RuHfZnO₆ [P2/c, #13] by r²SCAN → total magnetic moment per atom 0.0 μ_B/atom